| compound | system | functional | remark | a-axis lattice constant [angstrom] | lattice parameter b [angstrom] | length of lattice vector c [angstrom] | V_cell/Z [Å3] | maximum lattice angle deviation from 90° [degrees] |
|---|---|---|---|---|---|---|---|---|
| anatase TiO2 supercell of 8 formula units with 1 Ti replaced by Be and 1 O vacancy | energetically preferred among sampled configurations, mechanically free, P1 structure, axes a ≤ b of the anatase parent cell | PBEsol | not checked against measurements | 3.716 | 3.802 | 9.551 | 33.70 | 2.5 |